First-principles data

Q: What does PET-OMat-S (machine-learned potential) give for SeTe2Zn3 [Immm, no. 71]?
A: The lowest optical phonon frequency at Γ (imaginary shown as negative) is -69.69 cm^-1.

Task: estimate the Tersoff (force field) result for zinc oxide [F-43m, no. 216] ((110)-plane biaxial strain: -3%).
Answer: lowest optical phonon frequency at Γ (imaginary shown as negative) 588.9 cm^-1